Crystal, System, Method, Remark, Result
the gas-phase protolysis Al(C2H5)3 + CH3SH → Al(C2H5)2(CH3S) + C2H6, -, ωB97M-V//ωB97X-D3(BJ), -, "heat of reaction ΔH at 298 K -120.5 kJ mol⁻¹; Δ_rG(100 °C, 1 bar) -115.9 kJ mol⁻¹; Δ_rG(200 °C, 1 bar) -114.4 kJ mol⁻¹; Δ_rG(300 °C, 1 bar) -112.7 kJ mol⁻¹; Δ_rG(400 °C, 1 bar) -110.9 kJ mol⁻¹"
gas-phase reaction Hf(MeCp)2(CH3)2 + SiF(OH)(OSiH3)2 → Hf(OSiF(OSiH3)2)(MeCp)(CH3)2 + MeCpH, second reactant: a molecular model of a silanol beside a fluoride; surface modeled: silica; MeCpH: 1-methylcyclopentadiene, r²SCAN-D4//ωB97X-D3(BJ), not checked against measurements, heat of reaction ΔH at 298 K -24.3 kJ mol⁻¹
oxidative addition [Ir(Me-amd)(CO)2] + HI → [IrH(Me-amd)I(CO)2] in the gas phase, "Me-amd: N,N'-dimethylacetamidinate", PW6B95-D3(BJ)//ωB97X-D3(BJ), the same calculation in ωB97M-V missed its lab check on transition metals' reaction enthalpies; the path may end in a higher isomer of the product, heat of reaction ΔH at 298 K -103.8 kJ mol⁻¹
the gas-phase oxygen transfer RuCl2(CO)2 + N2O → RuOCl2(CO)2 + N2, -, CCSD(T)//ωB97X-D3(BJ), the same calculation in ωB97M-V missed its lab check on transition metals' reaction enthalpies; spin-contaminated; a ground state's spin is unsure, heat of reaction ΔH at 298 K -111.3 kJ mol⁻¹
bimolecular gas-phase exchange AlF3 + BBr3 → AlBrF2 + BBr2F, -, PBE0-D3(BJ)//ωB97X-D3(BJ), not checked against measurements, heat of reaction ΔH at 298 K -44.9 kJ mol⁻¹
reaction of Ta(CH3)3Cl2 with CH3SH to form Ta(CH3S)(CH3)2Cl2 and CH4 in the gas phase, -, CCSD(T)//ωB97X-D3(BJ), the same calculation in ωB97M-V missed its lab check on transition metals' reaction enthalpies, heat of reaction ΔH at 298 K -109.4 kJ mol⁻¹
gas-phase protolysis Rh(EtCp)(chd) + HCl → Rh(chd)Cl + EtCpH, "EtCpH: 1-ethylcyclopentadiene, chd: 1,3-cyclohexadiene", PBE0-D3(BJ)//ωB97X-D3(BJ), the same calculation in ωB97M-V missed its lab check on transition metals' reaction enthalpies, heat of reaction ΔH at 298 K 86.5 kJ mol⁻¹
insertion reaction MoI4 + SiH2 → Mo(SiH2I)I3 in the gas phase, -, PW6B95-D3(BJ)//ωB97X-D3(BJ), the same calculation in ωB97M-V missed its lab check on transition metals' reaction enthalpies; the bond is only partly broken in the product, heat of reaction ΔH at 298 K -217.0 kJ mol⁻¹
gas-phase ligand exchange Ir(Me-amd)(CO)2 + AlH3 → IrH(CO)2 + AlH2(Me-amd), "Me-amd: N,N'-dimethylacetamidinate", r²SCAN-D4//ωB97X-D3(BJ), not checked against measurements, heat of reaction ΔH at 298 K -24.6 kJ mol⁻¹
gas-phase reaction MoO2I2 + CH3CH(CH3)OH → MoO2(CH3CH(CH3)O)I + HI, -, PBE0-D3(BJ)//ωB97X-D3(BJ), the same calculation in ωB97M-V missed its lab check on transition metals' reaction enthalpies, heat of reaction ΔH at 298 K 2.5 kJ mol⁻¹
bimolecular gas-phase exchange WH2(CH3)4 + SiH4 → WH3(CH3)3 + SiH3CH3, -, PW6B95-D3(BJ)//ωB97X-D3(BJ), not checked against measurements, heat of reaction ΔH at 298 K -55.1 kJ mol⁻¹
the gas-phase ligand exchange RuHCl3 + SiH4 → RuH2Cl2 + SiH3Cl, -, r²SCAN-D4//ωB97X-D3(BJ), not checked against measurements; a ground state's spin is unsure, heat of reaction ΔH at 298 K -79.2 kJ mol⁻¹
the gas-phase silylation MoOF4 + SiH2Cl2 → MoO(SiHCl2)F3 + HF, -, CCSD(T)//ωB97X-D3(BJ), not checked against measurements, heat of reaction ΔH at 298 K 86.3 kJ mol⁻¹
the gas-phase ligand exchange TaI5 + GeH4 → TaHI4 + GeH3I, -, ωB97M-V//ωB97X-D3(BJ), not checked against measurements, "heat of reaction ΔH at 298 K 12.9 kJ mol⁻¹; Δ_rG(100 °C, 1 bar) 1.1 kJ mol⁻¹; Δ_rG(200 °C, 1 bar) -2.5 kJ mol⁻¹; Δ_rG(300 °C, 1 bar) -6.2 kJ mol⁻¹; Δ_rG(400 °C, 1 bar) -9.9 kJ mol⁻¹"
abstraction reaction Nb(CH3)3Cl2 + NH2 → Nb(CH2)(CH3)2Cl2 + NH3 in the gas phase, -, CCSD(T)//ωB97X-D3(BJ), "the same calculation in ωB97M-V missed its lab check on transition metals' reaction enthalpies; a species has a lower, rearranged form", heat of reaction ΔH at 298 K -40.3 kJ mol⁻¹
bimolecular gas-phase exchange ScBr3 + SiH2Cl2 → ScHBr2 + SiHBrCl2, -, ωB97M-V//ωB97X-D3(BJ), not checked against measurements, "heat of reaction ΔH at 298 K 126.9 kJ mol⁻¹; Δ_rG(100 °C, 1 bar) 119.0 kJ mol⁻¹; Δ_rG(200 °C, 1 bar) 116.1 kJ mol⁻¹; Δ_rG(300 °C, 1 bar) 113.0 kJ mol⁻¹; Δ_rG(400 °C, 1 bar) 109.7 kJ mol⁻¹"